Computed values

SrCa2Zn2Ga2 (space group R-3m, No. 166) / r2SCAN / DOS at E_F: 0.37 per eV per atom